## calcium monotelluride [P63/mmc, No. 194]
r2SCAN+rVV10 results
contribution of {0001} to the surface area of the equilibrium crystal shape (ECS): 0.0 %

## Y2HfN3 [P-3m1, No. 164]
r²SCAN results
contribution of {0001} to the surface area of the equilibrium crystal shape (ECS): 0.0 %

## PbAs2O6 [P-31m]
r²SCAN results
contribution of {0001} to the surface area of the equilibrium crystal shape (ECS): 15.8 %

## alpha-titanium aluminium carbide 312
r²SCAN results
contribution of {0001} to the surface area of the equilibrium crystal shape (ECS): 23.3 %

## SrPt6B4 [P-3m1, No. 164]
r²SCAN results
contribution of {0001} to the surface area of the equilibrium crystal shape (ECS): 5.1 %

## NiAs-type scandium monotelluride
r²SCAN results
contribution of {0001} to the surface area of the equilibrium crystal shape (ECS): 0.0 %

## Hf3Te4 [P63/m]
r2SCAN+rVV10 results
contribution of {0001} to the surface area of the equilibrium crystal shape (ECS): 0.0 %

## VCrGeC [P-3m1, No. 164]
r²SCAN results
contribution of {0001} to the surface area of the equilibrium crystal shape (ECS): 14.1 %

## KDyS2 [P63/mmc, No. 194]
r²SCAN results
contribution of {0001} to the surface area of the equilibrium crystal shape (ECS): 20 %

## niobium(II) sulfide [P-6m2, No. 187]
r²SCAN results
remark: with most of the surface rearranged
contribution of {0001} to the surface area of the equilibrium crystal shape (ECS): 13.5 %

## CaPt6B4 [P-3m1, No. 164]
r²SCAN results
contribution of {0001} to the surface area of the equilibrium crystal shape (ECS): 3.5 %

## Ca5Sb3 [P63/mcm, No. 193]
r²SCAN results
contribution of {0001} to the surface area of the equilibrium crystal shape (ECS): 4.8 %

## Hf3GeN2 [P63/mmc, No. 194]
r²SCAN results
contribution of {0001} to the surface area of the equilibrium crystal shape (ECS): 4.6 %

## Y3AlN2 [P63/mmc, No. 194]
r²SCAN results
contribution of {0001} to the surface area of the equilibrium crystal shape (ECS): 4 %

## Sc3SnN2 [P63/mmc, No. 194]
r²SCAN results
contribution of {0001} to the surface area of the equilibrium crystal shape (ECS): 6 %

## Nb3AlC2 [P63/mmc]
r²SCAN results
contribution of {0001} to the surface area of the equilibrium crystal shape (ECS): 16.5 %

## Nb4SiC3 MAX phase
r²SCAN results
contribution of {0001} to the surface area of the equilibrium crystal shape (ECS): 10 %

## barium silicide [P6/mmm, No. 191]
r²SCAN results
contribution of {0001} to the surface area of the equilibrium crystal shape (ECS): 0.0 %

## KRh2Sn [P63/mmc]
r²SCAN results
contribution of {0001} to the surface area of the equilibrium crystal shape (ECS): 39 %

## Hf6ON2 [P-31m, No. 162]
r²SCAN results
contribution of {0001} to the surface area of the equilibrium crystal shape (ECS): 10.7 %

## Sc3GeN2 [P63/mmc, No. 194]
r²SCAN results
contribution of {0001} to the surface area of the equilibrium crystal shape (ECS): 2 %

## RbSc2Cl6 [C2/m, No. 12]
r²SCAN results
contribution of {0001} to the surface area of the equilibrium crystal shape (ECS): 5.2 %

## Zr3InC2 MAX phase
r²SCAN results
contribution of {0001} to the surface area of the equilibrium crystal shape (ECS): 26.6 %

## WC-type hafnium monosulfide [P-6m2, No. 187]
r²SCAN results
contribution of {0001} to the surface area of the equilibrium crystal shape (ECS): 2.7 %

## Ni3N [P6322]
r²SCAN results
contribution of {0001} to the surface area of the equilibrium crystal shape (ECS): 4.1 %

## KPr2Te3 [P-3m1]
r2SCAN+rVV10 results
contribution of {0001} to the surface area of the equilibrium crystal shape (ECS): 8.3 %

## Mg7Sn [P-6m2, No. 187]
r²SCAN results
contribution of {0001} to the surface area of the equilibrium crystal shape (ECS): 22.2 %

## caesium antimony iodide [P-3m1, No. 164]
r2SCAN+rVV10 results
contribution of {0001} to the surface area of the equilibrium crystal shape (ECS): 30 %

## Fe7Ir [P-6m2]
r²SCAN results
contribution of {0001} to the surface area of the equilibrium crystal shape (ECS): 0.8 %